First-principles data

* trigonal As1 Ga6 N5 (P3m1), neutral vacant N site (site 4 of 5), 36 atoms per supercell, pure elements as reference: MACE-MPA-0 (machine-learned potential) defect formation enthalpy ΔHf 3.45 eV